Calculated properties

Within HSE06, interstitial O near the interface of amorphous Al2O3 on bixbyite In2O3(001) (0.0 Å into the amorphous Al2O3 from interface 2, bonded to 1 Al + 1 In + 1 O at charge +2, bonded to 4 In at charge -2) (remark: one site in one model; a metastable level; not converged with the cell's size; this method missed its lab check) is found to have a position of the +2/+1 defect level above the bixbyite In₂O₃ valence band maximum of 1.64 eV, a transition level below conduction band of bixbyite In2O3 (+2/+1) of 0.96 eV, a (+2/+1) charge transition level above the VBM of amorphous Al₂O₃ of 1.18 eV and an E_c − E(+2/+1), amorphous Al₂O₃ of 4.26 eV.